## orthorhombic CuScBaSe3 [Cmcm, orthorhombic]
HSE06 hybrid DFT results
theoretical widest gap in the density of states around E_F: 1.482 eV
theoretical energy separation between the highest filled and lowest empty states: 1.482 eV

## orthorhombic AlGaSb2 [C222, orthorhombic], Ga_i⁰, 24-atom supercell
r2SCAN+D4 results
theoretical widest gap in the density of states around E_F: 0.649 eV
theoretical energy separation between the highest filled and lowest empty states: 0.000 eV